DFT results

Mg3ZnO4 in Pm-3m by DFT-LDA => energy of mixing from MgO and ZnO in the Fm-3m structure -6.885 meV/atom